DFT results

compound & space group & functional & result \\
\hline
PbCl$_3$F$_4$ & P$\bar{1}$ & r2SCAN+rVV10 & ρ × λ (worst axis) 606 ×10⁻¹⁶ Ω m² \\
AgAuZn3 & Cmcm & r2SCAN meta-GGA & ρ × λ (worst axis) 16.1 ×10⁻¹⁶ Ω m² \\
Ce3Ni4Si4 & Immm & r2SCAN meta-GGA & ρ × λ (worst axis) 40.7 ×10⁻¹⁶ Ω m² \\
Y$_5$Rh$_2$Au$_2$ & Cmce & r2SCAN meta-GGA & ρ × λ (worst axis) 31.4 ×10⁻¹⁶ Ω m² \\
Mg$_3$Ni$_4$As$_4$ & Immm & r2SCAN meta-GGA & ρ × λ (worst axis) 28.7 ×10⁻¹⁶ Ω m² \\
La6MgFe2 & Immm & r2SCAN meta-GGA & ρ × λ (worst axis) 42.3 ×10⁻¹⁶ Ω m²; charge-current spin polarization P$_j$ 14 % \\
CoIr & Cm & r2SCAN meta-GGA & ρ × λ (worst axis) 11.9 ×10⁻¹⁶ Ω m²; charge-current spin polarization P$_j$ -7 % \\
LaCr$_2$P$_2$ & I4/mmm & r2SCAN meta-GGA & ρ × λ (worst axis) 67.8 ×10⁻¹⁶ Ω m² \\
YZrPd2 & Amm2 & r2SCAN meta-GGA & ρ × λ (worst axis) 16.8 ×10⁻¹⁶ Ω m² \\
Ba3AsI2 & C2/m & r2SCAN+rVV10 & ρ × λ (worst axis) 40.7 ×10⁻¹⁶ Ω m² \\
Sc$_2$MgC & R$\bar{3}$m & r2SCAN meta-GGA & ρ × λ (worst axis) 72.4 ×10⁻¹⁶ Ω m² \\
Ti2RhPdGa2 & P-6m2 & r2SCAN meta-GGA & ρ × λ (worst axis) 17.5 ×10⁻¹⁶ Ω m² \\
La$_2$Ni$_2$ZnGa$_3$ & Cmmm & r2SCAN meta-GGA & ρ × λ (worst axis) 25.0 ×10⁻¹⁶ Ω m² \\
Sr$_2$Ag$_{12}$Al$_5$ & R$\bar{3}$m & r2SCAN meta-GGA & ρ × λ (worst axis) 22.7 ×10⁻¹⁶ Ω m² \\
Hf5C4N & Immm & r2SCAN meta-GGA & ρ × λ (worst axis) 26.6 ×10⁻¹⁶ Ω m² \\
Cs$_2$NaAu$_2$ & C2/c & r2SCAN meta-GGA & ρ × λ (worst axis) 73.2 ×10⁻¹⁶ Ω m² \\